DFT results

Within PBEsol, a Mn atom occupying a vanadium lattice site (Mn_V) in B2 VRu (Pm-3m, no. 221) (with 12.5% manganese) is found to have a mean density of states in a window of roughly ±0.4 eV centred on EF of 1.312 states/eV per atom, a spin polarisation in the vicinity of the Fermi level of 4.83 %, a total spin magnetic moment of the cell of 4.618 Bohr magnetons and a largest local magnetic moment (spin contribution) of 3.409 Bohr magnetons.